Computed values

We ran the study of a defect (r2SCAN, against HSE06's band edges) on Ru on the Ca site in orthorhombic antiperovskite Ca<sub>3</sub>GeO (Pnma, no. 62) and found that its defect formation energy E<sub>f</sub> (E<sub>F</sub> at midgap, most favorable chemical potentials) is 3.16 eV.

We ran the study of a defect (r2SCAN, against HSE06's band edges) on the Mn interstitial in pyrochlore-type Sc<sub>2</sub>Si<sub>2</sub>O<sub>7</sub> and found that its defect formation energy E<sub>f</sub> (E<sub>F</sub> at midgap, most favorable chemical potentials) is 3.96 eV and its ΔE<sub>f</sub> of the interstitial (E<sub>F</sub> at mid-gap, μ of the pure element) is 3.96 eV.

We ran the study of a defect (r2SCAN, against HSE06's band edges) on interstitial O in Hf<sub>2</sub>ON<sub>2</sub> (P1, no. 1) and found that its defect formation energy E<sub>f</sub> (E<sub>F</sub> at midgap, most favorable chemical potentials) is 1.84 eV and its ΔE<sub>f</sub> of the interstitial (E<sub>F</sub> at mid-gap, μ of the pure element) is -2.43 eV.

We ran the study of a defect (r2SCAN, against HSE06's band edges) on Sn on the Be site in zinc blende BeS (F-43m, no. 216) and found that its defect formation energy E<sub>f</sub> (E<sub>F</sub> at midgap, most favorable chemical potentials) is 2.98 eV.

We ran the study of a defect (r2SCAN+rVV10, against HSE06's band edges) on Be on the Sc site in Sc<sub>2</sub>GeTe<sub>4</sub> (C2/m, no. 12) and found that its defect formation energy E<sub>f</sub> (E<sub>F</sub> at midgap, most favorable chemical potentials) is 0.47 eV.

When the C interstitial in Cd<sub>2</sub>SnGeAs<sub>4</sub> (I-4, no. 82) is calculated with the study of a defect (r2SCAN+rVV10, against HSE06's band edges), the defect formation energy E<sub>f</sub> (E<sub>F</sub> at midgap, most favorable chemical potentials) is 4.06 eV and the ΔE<sub>f</sub> of the interstitial (E<sub>F</sub> at mid-gap, μ of the pure element) is 4.06 eV.

We ran the study of a defect (r2SCAN, against HSE06's band edges) on interstitial Cl in DyNbO4 (I41/a) and found that its defect formation energy E<sub>f</sub> (E<sub>F</sub> at midgap, most favorable chemical potentials) is 4.69 eV and its ΔE<sub>f</sub> of the interstitial (E<sub>F</sub> at mid-gap, μ of the pure element) is 3.49 eV.

We ran the study of a defect (r2SCAN+rVV10, against HSE06's band edges) on interstitial Cu in Cu<sub>2</sub>HgSiTe<sub>3</sub>S (Cm, no. 8) and found that its defect formation energy E<sub>f</sub> (E<sub>F</sub> at midgap, most favorable chemical potentials) is 0.93 eV and its ΔE<sub>f</sub> of the interstitial (E<sub>F</sub> at mid-gap, μ of the pure element) is 0.88 eV.

We ran the study of a defect (r2SCAN, against HSE06's band edges) on Fe on the Ta site in M'-YTaO<sub>4</sub> (P2/c, no. 13) and found that its defect formation energy E<sub>f</sub> (E<sub>F</sub> at midgap, most favorable chemical potentials) is 0.70 eV.

When interstitial N in BeGeSb2 (I-42d) is calculated with the study of a defect (r2SCAN+rVV10, against HSE06's band edges), the defect formation energy E<sub>f</sub> (E<sub>F</sub> at midgap, most favorable chemical potentials) is 4.23 eV and the ΔE<sub>f</sub> of the interstitial (E<sub>F</sub> at mid-gap, μ of the pure element) is 1.08 eV.

We ran the study of a defect (r2SCAN, against HSE06's band edges) on the C interstitial in Cu<sub>4</sub>Sn<sub>7</sub>S<sub>16</sub> (R3m, no. 160) and found that its defect formation energy E<sub>f</sub> (E<sub>F</sub> at midgap, most favorable chemical potentials) is 3.22 eV and its ΔE<sub>f</sub> of the interstitial (E<sub>F</sub> at mid-gap, μ of the pure element) is 3.22 eV.

We ran the study of a defect (r2SCAN, against HSE06's band edges) on interstitial Al in MgBeSn2P4 (I-4) and found that its defect formation energy E<sub>f</sub> (E<sub>F</sub> at midgap, most favorable chemical potentials) is 3.46 eV and its ΔE<sub>f</sub> of the interstitial (E<sub>F</sub> at mid-gap, μ of the pure element) is 2.19 eV.

When In on Ti's site in LiNbO3-type ZnTiO3 (R3c) is calculated with the study of a defect (r2SCAN, against HSE06's band edges, with one trapped carrier's self-interaction removed), the defect formation energy E<sub>f</sub> (E<sub>F</sub> at midgap, most favorable chemical potentials) is 0.44 eV.

When As on the Se site in Cu<sub>2</sub>Al<sub>2</sub>Se<sub>3</sub>S (C2, no. 5) is calculated with the study of a defect (r2SCAN, against HSE06's band edges), the defect formation energy E<sub>f</sub> (E<sub>F</sub> at midgap, most favorable chemical potentials) is 0.56 eV.

We ran the study of a defect (r2SCAN+rVV10, against HSE06's band edges) on C on N's site in N3SO2F (Cc) and found that its defect formation energy E<sub>f</sub> (E<sub>F</sub> at midgap, most favorable chemical potentials) is 1.72 eV.

When interstitial Na in SnGeO4 (Cmmm) is calculated with the study of a defect (r2SCAN, against HSE06's band edges), the defect formation energy E<sub>f</sub> (E<sub>F</sub> at midgap, most favorable chemical potentials) is 2.05 eV and the ΔE<sub>f</sub> of the interstitial (E<sub>F</sub> at mid-gap, μ of the pure element) is 0.07 eV.

When the H interstitial in dolomite-type SrMg(CO<sub>3</sub>)<sub>2</sub> is calculated with the study of a defect (r2SCAN+rVV10, against HSE06's band edges), the defect formation energy E<sub>f</sub> (E<sub>F</sub> at midgap, most favorable chemical potentials) is 1.64 eV.

When Ca on the Hf site in HfZrO<sub>4</sub> (P-4m2, no. 115) is calculated with the study of a defect (r2SCAN, against HSE06's band edges), the defect formation energy E<sub>f</sub> (E<sub>F</sub> at midgap, most favorable chemical potentials) is -0.38 eV.

When Tl on the Mg site in MgZnSi<sub>2</sub>As<sub>4</sub> (I-4, no. 82) is calculated with the study of a defect (r2SCAN, against HSE06's band edges, with one trapped carrier's self-interaction removed), the defect formation energy E<sub>f</sub> (E<sub>F</sub> at midgap, most favorable chemical potentials) is 0.50 eV and the defect formation energy E<sub>f</sub> (most stable site, E<sub>F</sub> at mid-gap, growth conditions favoring the defect) is 0.50 eV.

We ran the study of a defect (r2SCAN+rVV10, against HSE06's band edges) on interstitial Ni in In4As3P (P-43m) and found that its defect formation energy E<sub>f</sub> (E<sub>F</sub> at midgap, most favorable chemical potentials) is 1.81 eV and its ΔE<sub>f</sub> of the interstitial (E<sub>F</sub> at mid-gap, μ of the pure element) is 1.30 eV.

When the Ni interstitial in TeSe (P1, no. 1) is calculated with the study of a defect (r2SCAN+rVV10, against HSE06's band edges), the defect formation energy E<sub>f</sub> (E<sub>F</sub> at midgap, most favorable chemical potentials) is 1.57 eV and the ΔE<sub>f</sub> of the interstitial (E<sub>F</sub> at mid-gap, μ of the pure element) is 0.55 eV.

We ran the study of a defect (r2SCAN+rVV10, against HSE06's band edges) on the H interstitial in trigonal Te (P3<sub>1</sub>21, no. 152) and found that its defect formation energy E<sub>f</sub> (E<sub>F</sub> at midgap, most favorable chemical potentials) is 1.61 eV.

When the Na interstitial in Cd<sub>4</sub>Se<sub>3</sub>S (Pmn2<sub>1</sub>, no. 31) is calculated with the study of a defect (r2SCAN, against HSE06's band edges), the defect formation energy E<sub>f</sub> (E<sub>F</sub> at midgap, most favorable chemical potentials) is -0.31 eV and the ΔE<sub>f</sub> of the interstitial (E<sub>F</sub> at mid-gap, μ of the pure element) is -1.53 eV.

When Sc on the Ga site in InGa<sub>3</sub>O<sub>6</sub> (P-1, no. 2) is calculated with the study of a defect (r2SCAN, against HSE06's band edges, with one trapped carrier's self-interaction removed), the defect formation energy E<sub>f</sub> (E<sub>F</sub> at midgap, most favorable chemical potentials) is 0.11 eV.